First-principles data

* amorphous indium gallium oxide with an atomic In:Ga ratio of 1:5, Ga atom (bonded to 5 O; to 4 O without the defect; 3.36 Å from the defect) at an O vacancy holding one H (charge -1; as H on metal; the missing O was bonded to 3 Ga; nearest metals Ga at 1.4 Å, Ga at 1.9 Å, Ga at 2.0 Å, Ga at 3.2 Å and Ga at 3.5 Å): DFT (r2SCAN) (remark: not checked against measurements; a learned potential made the glass; metals trap two of the electrons, and in HSE06 such forms are almost never as stable as charge +1; without the cell's charged background, about 0.2 eV higher per unit of positive charge; with the core hole its sign may differ) initial-state Ga 1s binding-energy shift (relative to its element's mean in the defect-free film) -0.24 eV, initial-state Ga 1s binding-energy shift (relative to the same atom without the defect) 0.01 eV